{"compound": "elementary step BH2OCH(CH2N(CH3)2)(CH3)* → BHOCH(CH2N(CH3)2)(CH3)* + H* on the (111) surface of nickel", "method": "rev-vdW-DF2", "remark": "this method missed its lab check; a lower, chelated state may have been missed", "activation barrier from the adsorbed reactant [eV]": 0.01}
{"compound": "C2H2* → 2 CH* on the Si-terminated HfSi(210) surface (b < c < a)", "method": "optB88-vdW//rev-vdW-DF2", "remark": "the same calculation in rev-vdW-DF2 missed its lab check", "activation barrier from the adsorbed reactant [eV]": 1.24, "energy of the transition state relative to the gas-phase reactant [eV]": -1.05}
{"compound": "reaction Hf(N(CH3)2)(NH2)(Cp)* → Hf(HN(CH3)2)Cp(NH)* on Hf/N-terminated HfN(100)", "method": "rev-vdW-DF2", "remark": "this method missed its lab check", "activation barrier from the adsorbed reactant [eV]": 2.08}
{"compound": "the reaction Ni(CH3N(CH3)CH2C(CH3)O)* → Ni* + CH3N(CH3)CH2C(CH3)O* on Al-terminated Ni2Al3(10-11)", "method": "RPBE//rev-vdW-DF2", "remark": "the saddle has no imaginary mode on a rigid slab; an earlier saddle may be higher", "activation barrier from the adsorbed reactant [eV]": 0.99}
{"compound": "Al(CH3)2Cl* → Al(CH3)2* + Cl* on Br-precovered, Al-terminated Al3Ti(110) (8.6 Br/nm²)", "system": "surface cell area 1.4 nm²", "method": "rev-vdW-DF2", "remark": "this method missed its lab check on clean surfaces' barriers; the surface itself rearranges; the layer rearranges into a lower form than its reference; the layer has a lower arrangement that the search missed; counts from the reactant's rearranged layer; the top may be too high, as its layer is in a higher form than the reactant's; may include a further rebuilding of the surface", "activation barrier from the adsorbed reactant [eV]": 1.38}
{"compound": "elementary step TaNI3* → TaNI2* + I* on the N-terminated (10-11) surface of ε-phase TaN", "method": "r²SCAN+rVV10//rev-vdW-DF2", "remark": "the same calculation in rev-vdW-DF2 missed its lab check; the saddle has no imaginary mode on a rigid slab", "activation barrier from the adsorbed reactant [eV]": 0.00}
{"compound": "reaction AlH2(iPr-amd)* → AlH2* + iPr-amd* on Al-terminated NiAl(100)", "system": "iPr-amd: N,N'-diisopropylacetamidinate", "method": "rev-vdW-DF2", "remark": "this method missed its lab check; the barrier may be far too high, as the path may not begin at the reactant's lowest pose", "activation barrier from the adsorbed reactant [eV]": 0.60, "energy of the transition state relative to the gas-phase reactant [eV]": -2.44}
{"compound": "the reaction HCOOH* → COOH* + H* on Pt(111)", "method": "r²SCAN+rVV10//rev-vdW-DF2", "remark": "the same calculation in rev-vdW-DF2 missed its lab check", "activation barrier from the adsorbed reactant [eV]": 0.68, "energy of the transition state relative to the gas-phase reactant [eV]": -0.14}
{"compound": "Si2H6* → SiH3SiH2* + H* step on the (211) facet of Rh precovered with 1.7 hfac per nm²", "system": "1.78 nm² cell, hfac: hexafluoroacetylacetonate", "method": "RPBE//rev-vdW-DF2", "remark": "an adsorbed state may be short-lived; only a state on top of the layer, and a chemisorbed one may have been missed; it may split as it lands; the layer has a lower arrangement that the search missed; the search may have missed a lower arrangement of the layer; the saddle is mainly another motion than the bond's breaking; the reactant is unbound in this method, so this means little", "activation barrier from the adsorbed reactant [eV]": 0.87}
{"compound": "Mo(N(CH3)2)4* → Mo(N(CH3)2)3* + N(CH3)2* step on C-covered Mo(321) (7.2 C atoms per nm²)", "system": "surface cell area 1.67 nm²", "method": "optB88-vdW//rev-vdW-DF2", "remark": "the same calculation in rev-vdW-DF2 missed its lab check on clean surfaces' barriers; the surface itself rearranges; an adsorbed state may be short-lived", "activation barrier from the adsorbed reactant [eV]": 0.13}
{"compound": "on-surface decomposition of Al(CH3CH(CH2)CH3)3I* to Al(CH3CH(CH2)CH3)3* and I* on D0₂₃ ZrAl3(110) with Al termination", "method": "rev-vdW-DF2", "remark": "this method missed its lab check; an adsorbate has partly split; a reactant or product has no intact minimum", "activation barrier from the adsorbed reactant [eV]": 0.59}
{"compound": "the reaction IrCp(CO)2* → IrCp(CO)* + CO* on Ir(211) precovered with 7.7 O per nm²", "system": "1.82 nm² cell", "method": "optB88-vdW//rev-vdW-DF2", "remark": "the same calculation in rev-vdW-DF2 missed its lab check on clean surfaces' barriers; an adsorbed state may be short-lived", "activation barrier from the adsorbed reactant [eV]": 0.11}